{"compound": "m-HfO₂", "system": "Tc at the Hf position, charge -1, spin 1, about C1 symmetry, nucleus: Hf with 7 O at 2.04 to 2.24 Å, 3.15 Å from the atom with the most spin", "method": "r²SCAN on HSE06 geometries", "integrated spin magnetization in the atom's Voronoi volume [electrons]": 0.002}
{"compound": "c-silicon", "system": "Zn_{Si}–Co_{i}, charge 0, spin 1/2, about Cs symmetry, nucleus: Co with 1 Zn at 2.40 Å and 9 Si at 2.46 to 2.84 Å, part of the defect and with the most spin", "method": "r²SCAN on HSE06 geometries", "remark": "the ground state is unsure; may be spin-contaminated", "integrated spin magnetization in the atom's Voronoi volume [electrons]": 1.471}